## AuIn(10-10) slab (space group P6₃/mmc), film 3.7 angstroms in thickness
HSE results
computed energy band gap: 0.00 eV
measured: bulk AuIn (phase not stated): band gap 0 eV (a metal, no gap)

## Cd3Hg2Se5 (space group R3m), (11-20) surface, 4.3 Å film
HSEsol results
computed smallest direct gap: 2.319 eV

## Pd₅Zn(10-10) slab (space group P-62m), film 16.3 angstroms in thickness
r²SCAN results
average nearest-neighbor distance: 2.678 angstrom
separation of the film's two opposite outermost atomic planes: 15.04 angstrom
minimum nearest-neighbour distance: 2.596 angstrom

## Ca₂MgO₃ (space group P-3m1), Ga-on-Mg substitution (Ga_Mg), on 1 of 4 sublattice sites
r2SCAN+rVV10 results
substitutional energy: 4.20 eV

## Chevrel-phase Mo₃Te₄, N-on-Te substitution (N_Te) (3-fold site), on 1 of 16 sublattice sites
TM results
remark: doubtful: it includes the strain energy of another functional's geometry
substitutional energy: 1.25 eV

## V₂W₃C₂N₃ (space group P3m1), B-on-N substitution (B_N) (next to 6 W), on 1 of 12 sublattice sites
GGA-PBEsol results
DOS near E_F (about ±0.4 eV): 0.217 states/eV per atom

## Ca₂AsH (space group Cmcm), neutral vacant As site (Va_As), periodic cell with 32 atoms
r²SCAN results
mean outward displacement of first-shell atoms from the defect site: -0.020 angstrom
greatest distance moved by any host atom: 0.186 angstrom

## Ca₂InGa₃Al₄ (space group P-4m2), neutral vacant Ga site (Va_Ga) (4-fold site), periodic cell with 40 atoms
r²SCAN results
DOS near E_F (about ±0.4 eV): 0.256 states/eV per atom